First-principles data

NaHgHBr2 [Pmmm], 5 GPa
functional: PET-OMat-S (machine-learned potential)
atomic volume: 20.8 Å^3/atom

TaFe6In6 [P6/mmm]
functional: PBE
lattice constant a: 5.259 Å
cell length c: 9.157 Å

CoCu2In [P4mm]
functional: PBEsol
calculated energy gap: 0.00 eV

Zr3Ti3C2N4 [Cm]
functional: PET-MAD-S 1.6 (machine-learned potential)
polycrystalline shear modulus in the Voigt-Reuss-Hill approximation: 163.9 GPa
Hill Young's modulus EH: 398.4 GPa
Poisson's ratio (Hill): 0.215
polycrystalline P-wave velocity: 8.539 km s⁻¹
polycrystalline transverse sound velocity: 5.145 km s⁻¹
Debye temperature derived from elastic moduli: 759.1 K

CrN [I4/mmm], under biaxial strain of +1.2% in the (001) plane
functional: LDA
εzz (z normal to the (001) plane): -0.367 %

Ga3Al2As2Sb3 [Imm2], +5.4% shear strain between [001] and [010]
functional: HSE06@PBE
calculated energy gap: 0.75 eV

rock-salt SrTe [Fm-3m]
functional: PBEsol
⟨ε∞⟩: 6.206
orientationally averaged refractive index in the long-wavelength limit: 2.491
optical anisotropy Δn (ne − no): 0.000
experimental value: refractive index 2.408 (at 589 nm)

MnPd2 [Pnma], under biaxial strain of +1% in the (001) plane
functional: PBEsol
atomic volume: 14.4 Å^3/atom

WSeTe, 2D sheet, ε_biax = -2.4% in plane
functional: HSE06@PBE
EA: 3.12 eV

CsRb [P4/mmm]
functional: PBE
calculated energy gap: 0.00 eV

wurtzite CdTe
functional: PBEsol
minimum optical phonon frequency ω_min at the Γ point (imaginary modes negative): 26.89 1/cm

Cu2SSe [P-6m2]
functional: PBE
DOS near EF (about ±0.2 eV): 0.722 states/eV per atom
average Fermi velocity: 4.388 10⁵ m/s

ZrTiSi2 [Pmn2_1], under biaxial strain of +1% in the (001) plane
functional: PBE
d_max from Si to its first coordination shell: 2.959 Å
εzz (z normal to the (001) plane): -0.505 %

Y2InN3 [C2/m]
functional: PET-OMat-S (machine-learned potential)
atomic volume: 14.2 Å^3/atom

Ge4Si [Imma]
functional: PBEsol
atomic volume: 22.3 Å^3/atom

MgSiSb2O8 [Amm2]
functional: MACE-MPA-0+D3(BJ) (machine-learned potential)
atomic volume: 12.5 Å^3/atom

InVP2Br2 [P-6m2], fixed InVP2I2 cell
functional: vdW-DF-cx
DOS near EF (about ±0.2 eV): 0.752 states/eV per atom

CdMnO2 [R-3m], +1.5% biaxial strain in the (0001) plane
functional: MACE-MPA-0 (machine-learned potential)
remark: not the ground state
atomic volume: 12.8 Å^3/atom

YSc5N6 [P-3m1], under biaxial strain of -2.4% in the (0001) plane
functional: PET-OMAD-S (machine-learned potential)
atomic volume: 11.2 Å^3/atom

AlFeP2S6, 2D sheet, uniaxial strain of +2.4% parallel to the shortest primitive vector, no Poisson relaxation
functional: PBEsol
remark: doubtful: the gap is so narrow that the bands may be crossed or inverted
calculated energy gap: 0.06 eV

Pd4HfSi [Pmmn]
functional: r²SCAN
remark: doubtful: it includes the strain energy of another functional's geometry
E_f: -0.64 eV per atom

Pb2CGe [P3m1], 8 GPa
functional: PET-OMAD-S (machine-learned potential)
atomic volume: 20.9 Å^3/atom

Ta6CN2 [P312]
functional: PBEsol
atomic volume: 13.2 Å^3/atom

CaHgFe4O8 [R3m]
functional: PBE+U
maximum spin magnetic moment on a single atom: 4.088 Bohr magnetons

CdZnSSe [R3m]
functional: PBEsol+U
atomic volume: 23.1 Å^3/atom

CuAlCr4S8 [F-43m]
functional: PBEsol
net magnetic moment μ: 0.85 μB per atom

Ti3Si3C5 [Cm]
functional: PBE
calculated energy gap: 0.00 eV

Pd2GeSi [Pmn2_1]
functional: PBEsol
atomic volume: 15.2 Å^3/atom

Ga2AlP3 [I-4m2], +1.5% biaxial strain parallel to (001), zero out-of-plane strain
functional: PBE
calculated minimum direct energy gap: 1.541 eV

TiTaNb2Rh4 [Amm2]
functional: PET-OMat-S (machine-learned potential)
remark: without LO-TO splitting
maximum zone-center phonon frequency (no LO-TO splitting): 249 1/cm

LaLuY2O6 [I-42m]
functional: HSE03
calculated energy gap: 3.99 eV

Mn9Ag2CuO16 [C222]
functional: r²SCAN
maximum spin magnetic moment on a single atom: 4.450 Bohr magnetons